Calculated properties

Formula  Symmetry  Functional  net spin moment [μB per atom]
Sc₃MnPd₄  P4/mmm, tetragonal  PBEsol  0.4